{"formula": "hydroxyl-terminated MgO(111) with 13.1 bridging OH groups per square nanometer", "case": "C atom (in C5H5MgO3; bonded to H and 2 C; C-C 1.36 to 1.50 Å) of the adsorbed product of the step O-Mg(C5H5)* + O3 → O-Mg(C5H5O3)* (earlier: MgCp2 binds at O-H and loses Cp as CpH), θ = 1.09 nm⁻²", "xc": "r2SCAN ΔSCF on r2SCAN+rVV10 geometries", "remark": "its lab check passed, but had no case like this; the product may have lower forms", "C 1s binding energy (referenced to the vacuum level of the adsorbate-free surface, calibrated to one measured line) [eV]": 286.89}
{"formula": "a-In–Ga–Zn–O with cation ratio In:Ga:Zn = 2:3:1", "case": "O atom (bonded to 2 In and 1 Ga; 2.79 Å from the defect) at an O vacancy holding one H (charge -1; as H on metal; the missing O was bonded to 1 In, 1 Ga and 2 Zn; nearest metals Zn at 1.8 Å, Zn at 1.9 Å, Ga at 2.1 Å, In at 2.4 Å and In at 3.4 Å)", "xc": "LAK on r2SCAN geometries", "remark": "such values missed their lab check; a learned potential made the glass; metals trap two of the electrons, and in HSE06 such forms are almost never as stable as charge +1", "¹⁷O NMR quadrupolar coupling parameter C_Q [MHz]": 5.56}
{"formula": "baddeleyite-type HfO₂", "case": "Os incorporated on the Hf sublattice (Os_Hf), charge -1, spin 1/2, about C1 symmetry, nucleus: O with 1 Os at 2.01 Å and 2 Hf at 2.01 to 2.12 Å, 2.01 Å from the atom with the most spin", "xc": "HSE", "¹⁷O principal hyperfine coupling constant (smallest in magnitude) [MHz]": 2.91, "principal component of A(¹⁷O) with the second-largest magnitude [MHz]": 5.51, "¹⁷O principal hyperfine coupling constant (largest in magnitude) [MHz]": -13.8, "core-polarization contribution to the ¹⁷O isotropic hyperfine coupling constant [MHz]": 3.23}
{"formula": "unpassivated clean GaSb(110) surface", "case": "neutral Cd atom on Ga's site, 1.58 nm² slab cell", "xc": "r2SCAN+rVV10", "remark": "this method missed its lab check", "segregation energy from the sixth atomic layer to the top atomic layer, negative if favourable [eV]": -0.27, "segregation energy from the 6th to the 2nd atomic layer, negative if favorable [eV]": -0.19, "6th-to-3rd-layer segregation energy, negative when segregation is favoured [eV]": -0.03, "segregation energy to the 4th atomic layer from the 6th (negative = energetically favored) [eV]": -0.02}
{"formula": "monolayer MoS₂ containing F_S substitutional defects at 2.9 nm⁻²", "case": "recoil ejection of MoF from the surface, 11.29 eV outward normal kick, whole MoF moiety with shared ligands, anchored by 3 Mo-S, 2 Mo-F and 1 F-Mo bonds, Mo 1.51 Å below the highest atom, 1.40 nm² cell, 0 K, 1 trajectory", "xc": "r2SCAN molecular dynamics", "emission angle θ with respect to the surface normal as the MoF₂ comes clear [degrees]": 2, "in-plane centre-of-mass kinetic energy of the MoF₂ group as it comes free [eV]": 0.00, "internal kinetic energy of MoF₂ at the moment of escape [eV]": 0.72, "kinetic energy of the substrate when the MoF₂ group clears the surface [eV]": 2.61, "greatest atomic displacement in the substrate at the instant the recoiling MoF₂ escapes [angstrom]": 3.25}
{"formula": "a shorted capacitor of polar (Pca21) ZrO2 (001) between SrO-ended SrVO3(001) electrodes", "case": "8 cation planes thick, cubic perovskite SrVO3 strained to fit the film, abrupt single-domain model, polarization counted from cubic fluorite", "xc": "PBEsol in Quantum ESPRESSO on r2SCAN+rVV10 geometries", "remark": "not checked against measurements; the electrode is strained by up to 6.3%; sensitive to spin", "through-thickness electric field in the film (positive along P, negative against it) [MV/cm]": 3.3}
{"formula": "interstitially incorporated Rh in amorphous Zr₂Al₂O₇", "case": "Fermi energy at midgap", "xc": "HSE06 on r2SCAN geometries", "remark": "not checked against measurements; a learned potential made the glass", "q of the most stable charge state [e]": 1}
{"formula": "gas-phase reaction CHCCHCCO → CHCCCCO + H", "xc": "a collision-limit estimate on r2SCAN-D4//PBE0-D3(BJ) with Lindemann falloff", "remark": "not checked against measurements", "log10 of the upper limit to the rate constant in s⁻¹ at 300 °C in 100 Pa of N₂": -11.6}
{"formula": "InP", "case": "Be–Sn defect pair (Be_In–Sn_In), charge 0, atom: P with 1 Be at 2.30 Å, 1 Sn at 2.54 Å and 2 In at 2.60 Å, 2.3 Å from the defect", "xc": "r²SCAN", "ground-state q_Bader(P) [e]": -0.98, "P Bader charge variation ΔQ with respect to the perfect lattice [e]": -0.16}
{"formula": "the aqueous cleavage of the Si-O bond of Si(CH3)2-O in the ring Si(CH3)2O(SiH2O) (a cluster model of a low-k organosilicate) by HF with H3O⁺", "case": "3 further explicit waters, etchant at 1 mol/L, its parts already together, an alternative to the lowest path found, direct path with no adduct", "xc": "ωB97M-V/SMD//B3LYP-D4", "remark": "this method missed its lab check", "overall free-energy barrier ΔG‡ (25 °C, largest climb from the reactants or any earlier minimum) [kJ mol⁻¹]": 41.1}
{"formula": "hydroxylated α-Al₂O₃(0001) surface with 15.3 bridging OH groups per nm²", "case": "C atom (in a molecule with no bond to the surface; bonded to 2 H, N and C; one of 4 alike) of intact adsorbed SiH2(NEt2)2, θ = 0.73 nm⁻²", "xc": "r2SCAN ΔSCF on r2SCAN+rVV10 geometries", "remark": "its lab check passed, but had no case like this", "C 1s binding energy (referenced to the vacuum level of the adsorbate-free surface, calibrated to one measured line) [eV]": 290.08}
{"formula": "the reaction Cu(hfac)2* → Cu(hfac)* + hfac* on Al-terminated θ-CuAl2(001) precovered with 10.9 H per nm²", "case": "1.83 nm² cell, hfac: hexafluoroacetylacetonate", "xc": "rev-vdW-DF2", "remark": "this method missed its lab check on clean surfaces' barriers; the surface itself rearranges; the layer rearranges into a higher form than its reference, and a lower one may exist; it may split as it lands; the saddle has no imaginary mode on a rigid slab", "Ea from the adsorbed reactant [eV]": 0.05}
{"formula": "monoclinic ZrO₂", "sg": "P2₁/c, monoclinic", "case": "Ga–Nb defect pair (Ga_Zr–Nb_Zr), charge -1, spin 1/2, about C1 symmetry, nucleus: O with 1 Nb at 1.99 Å, 1 Zr at 2.03 Å and 1 Ga at 2.09 Å, 1.99 Å from the atom with the most spin", "xc": "HSE", "¹⁷O principal hyperfine coupling constant (smallest in magnitude) [MHz]": -1.89, "principal component of A(¹⁷O) with the second-largest magnitude [MHz]": 5.93, "¹⁷O principal hyperfine coupling constant (largest in magnitude) [MHz]": 6.79, "core-polarization contribution to the ¹⁷O isotropic hyperfine coupling constant [MHz]": -0.03}
{"formula": "OH⁻-mediated Si–O bond scission in the SiO₂ model cluster Si(OH)F₂-OSiH₃ in water", "case": "4 extra explicit H2O, [etchant] = 1 M, associative pathway", "xc": "PBE0-D3(BJ)/SMD//B3LYP-D4", "remark": "this method missed its lab check", "Gibbs energy change ΔG for forming the prereaction complex from the separated reactants at 25 °C [kJ mol⁻¹]": -41.2, "Gibbs free energy difference ΔG at 25 °C of transition state 1 (Si-O formation accompanied by H transfer) with respect to the sum of the isolated reactants [kJ mol⁻¹]": 13.1, "free-energy difference at 25 °C (first intermediate, an adduct, minus separated reactants) [kJ mol⁻¹]": 11.2, "Gibbs free energy of the second intermediate (adduct) relative to the separated reactants at 25 °C [kJ mol⁻¹]": -49.5, "free energy at 25 °C of the third activated complex (cleavage of the Si-O bond) with the separated reactants taken as zero [kJ mol⁻¹]": 7.0, "relative Gibbs energy of the post-reaction complex (25 °C, separated reactants as zero) [kJ mol⁻¹]": -35.3}
{"formula": "Si", "case": "Ga–Se defect pair (Ga_Si–Se_Si), charge 0, spin 1/2, about C3v symmetry, nucleus: Si with 4 Si at 2.36 Å, 4.49 Å from the atom with the most spin, mean of 3 alike", "xc": "r2SCAN on HSE06 geometries", "remark": "probably depends on the cell's size", "N↑ − N↓ in the atom's Voronoi cell [electrons]": 0.001}
{"formula": "amorphous Ga-Zn oxide (Ga:Zn = 1:2)", "case": "Zn atom (bonded to 4 O; 3.91 Å from the defect) at interstitial H (charge -1; as a hydroxyl; nearest metals Zn at 2.4 Å, Zn at 2.5 Å, Zn at 2.6 Å, Zn at 2.6 Å and Ga at 3.2 Å)", "xc": "LAK on r2SCAN geometries", "remark": "such values missed their lab check; a learned potential made the glass; metals trap two of the electrons, and in HSE06 such forms are almost never as stable as charge +1; includes a lasting rearrangement of the glass", "C_Q(⁶⁷Zn) [MHz]": 25.7}
{"formula": "a-In–Ga–Zn–O with cation ratio In:Ga:Zn = 2:1:3", "case": "O atom (bonded to 2 In and 2 Zn; to 3 In and 1 Zn without the defect; 2.03 Å from the defect) at an O vacancy (charge +2; the missing O was bonded to 1 In and 3 Zn; nearest metals Zn at 1.9 Å, Zn at 2.1 Å, In at 2.5 Å, Zn at 2.6 Å and Zn at 3.1 Å)", "xc": "HSE06 on r2SCAN geometries", "remark": "such values missed their lab check; a learned potential made the glass; the sign means little, as η is near 1", "¹⁷O NMR quadrupolar coupling parameter C_Q [MHz]": 2.15}
{"formula": "ordered Mg₀.₁₂₅Zn₀.₈₇₅Se", "sg": "F4̄3m, cubic", "case": "Ti incorporated on the Zn sublattice (Ti_Zn), chemically ordered alloy, 4b site, 4 Se neighbors, mean bond length 2.47 Å", "xc": "r²SCAN", "dNN(Ti–Se) at q = +1 [angstrom]": 2.51, "displacement of Ti from the lattice site in charge state +1 [angstrom]": 0.04, "dNN(Ti–Se) at q = 0 [angstrom]": 2.59, "displacement of Ti from the lattice site in charge state 0 [angstrom]": 0.01}
{"formula": "decomposition of surface-bound SiH₄ to surface-bound SiH₃ and H on Rh(211) with 5.6 coadsorbed Cl atoms per nm²", "case": "simulation cell of 1.07 nm² in the surface plane", "xc": "RPBE//rev-vdW-DF2", "remark": "not checked against measurements; an adsorbed state may be short-lived; only a state on top of the layer, and a chemisorbed one may have been missed; it may split as it lands", "surface reaction energy ΔE, each adsorbate in its own cell [eV]": -1.45}
{"formula": "H_i near the SiO₂/Si₀.₇₅Ge₀.₂₅(110) interface, Si₀.₇₅Ge₀.₂₅ strained to Si", "case": "0.3 Å into the Si0.75Ge0.25 from interface 1, bonded to 2 Si at charge +1, bonded to 1 Si at charge -1, Fermi level at the VBM of Si0.75Ge0.25, against H2 molecules", "xc": "HISS", "remark": "one site in one model; its rebonding leaves an atom further out short of a bond; not checked against measurements", "formation energy of the 0 charge state [eV]": 1.59}
{"formula": "Mg+Ta co-substituted HfO₂ with the tetragonal P42/nmc structure (cation-site fractions: 6.25% Mg, 12.5% Ta)", "case": "stress-free, Hf₂₆Ta₄Mg₂O₆₄ SQS supercell, one configuration", "xc": "GGA-PBEsol", "remark": "the same calculation in r2SCAN+rVV10 missed its lab check; the tetragonal cell is distorted, and is tetragonal only on average", "total energy difference with respect to the polar Pca2_1 polymorph [meV per formula unit]": 52.3}
{"formula": "outward N diffusion at Nb(110)", "case": "from the preferred subsurface site in the top 2.15 Å to the preferred adsorption site, at 1.6 N atoms per nm²", "xc": "r2SCAN+rVV10 on rescaled rev-vdW-DF2 geometries", "remark": "the same calculation in rev-vdW-DF2 missed its lab check", "overall energy barrier without zero-point correction [eV]": 0.88}
{"formula": "a 3-layer stack of WS2 in AbA CaC AbA stacking", "case": "sites lettered from the bottom, anions in capitals", "xc": "optB86b-vdW", "remark": "not checked against measurements; this method probably binds layers somewhat too strongly", "interlayer binding energy per unit area per interface [meV/Å²]": 24.98}
{"formula": "SiH₃CH₃ adsorbed on Si-terminated TaSi₂(101̄2) precovered with 17.7 Ta per nm²", "case": "simulation cell of 1.53 nm² in the surface plane", "xc": "rev-vdW-DF2", "remark": "it may split as it lands; the layer has a lower arrangement that the search missed", "net Bader charge of the adsorbate [e]": -1.01, "work function change upon adsorption, ΔΦ [eV]": -0.11, "maximum harmonic vibrational wavenumber of the adsorbate [cm⁻¹]": 3037}
{"formula": "AlN", "case": "C–vacancy defect pair (C_N–v_N), Cs-symmetric defect, net charge 0", "xc": "RPBE at r2SCAN's lattice", "average distance between the defect C atom and 3 neighboring Al atoms [angstrom]": 1.886}
{"formula": "cubic In₂O₃", "case": "Zn–Zn defect pair (Zn_In–Zn_In), charge -1, spin 1/2, on the In site with 6 O at a mean 2.18 Å and the In site with 6 O at a mean 2.19 Å, about C1 symmetry, nucleus: In with 6 O at 2.14 to 2.21 Å, 3.97 Å from the atom with the most spin", "xc": "HSE", "remark": "this charge is never the stable one; the isotropic part lacks core polarization", "indium-115 isotropic HFC constant [MHz]": -43.9, "axial hyperfine parameter b for indium-115 (with A∥ = a + 2b) [MHz]": 1.06}
{"formula": "an O vacancy with added 2 H near the interface of amorphous Al2O3 on amorphous SiO2", "case": "5.2 Å into the amorphous Al2O3 from interface 1", "xc": "HSE", "remark": "one site in one model; not checked against measurements", "EB (positive = exothermic binding) from 2 atomic H, same charge 0 on both sides of the reaction [eV]": 5.83, "energy released on binding 2 free H atoms, for EF = E_CBM of amorphous Al₂O₃ [eV]": 5.05}
{"formula": "non-crystalline HfO₂ layer over a non-crystalline Al₂O₃ underlayer", "case": "interstitial H (charge +1; 0.6 Å into the amorphous HfO2 from the interface; nearest its centre are H at 0.0 Å, O at 1.0 Å and O at 1.6 Å) in a stack", "xc": "PBEsol on HSE06 geometries", "remark": "atoms' shifts narrowly missed their lab check; one small model of the interface; includes a wider rearrangement of the stack", "defect-induced O 1s BE shift in the initial-state approximation (one atom, 1.0 Å from the defect center) [eV]": 1.10, "defect-induced O 1s BE shift in the initial-state approximation (one atom, 1.6 Å from the defect center) [eV]": 0.00, "defect-induced Al 2p BE shift in the initial-state approximation (one atom, 2.4 Å from the defect center) [eV]": 0.36, "defect-induced Hf 4f BE shift in the initial-state approximation (one atom, 2.6 Å from the defect center) [eV]": 0.33, "defect-induced O 1s BE shift in the initial-state approximation (one atom, 2.6 Å from the defect center) [eV]": 0.24, "defect-induced Hf 4f BE shift in the initial-state approximation (one atom, 2.8 Å from the defect center) [eV]": -0.11}
{"formula": "Ti₅Si₃", "sg": "P6₃/mcm, hexagonal", "case": "La incorporated on the Si sublattice (La_Si)", "xc": "RPBE on r2SCAN geometries", "remark": "not checked against measurements", "defect formation energy of dissolved La, chemical potentials fixed by bulk La and bulk Si [eV]": 5.44}
{"formula": "a-Ga-Zn-O (cation ratio Ga:Zn = 1:5)", "case": "Zn atom (bonded to 5 O; to 4 O without the defect; 3.56 Å from the defect) at interstitial H (charge -1; as H on metal; nearest metals Zn at 1.6 Å, Zn at 1.7 Å, Ga at 3.3 Å, Zn at 3.4 Å and Zn at 3.5 Å)", "xc": "r²SCAN", "remark": "such values missed their lab check; a learned potential made the glass; usually not the lowest form at this charge; includes a lasting rearrangement of the glass", "C_Q(⁶⁷Zn) [MHz]": 15.6, "EFG tensor asymmetry": 0.82}
{"formula": "CH₃CH₂OH* dissociation to CH₃CHOH* and H* on the Ru(0001) surface at a Cp precoverage of 1.9 nm⁻²", "case": "simulation cell of 1.59 nm² in the surface plane", "xc": "RPBE//rev-vdW-DF2", "remark": "any barrier to entering the layer is left out", "energy of the activated complex relative to the reactant in the gas phase [eV]": 1.22}
{"formula": "bilayer of H-MoSTe (S-Mo-Te from the bottom) midway between AbA BcB and AbA CaC stacking", "case": "stacking sequence read from the bottom up, capital letters denote anions", "xc": "optB86b-vdW", "remark": "not checked against measurements; rough, as the gap is nearly or fully closed; sensitive to the choice of valence shells", "relative energy with respect to AbA BcB stacking [meV per unit cell]": 26.99, "van der Waals gap (distance between facing atomic planes) [angstrom]": 3.334}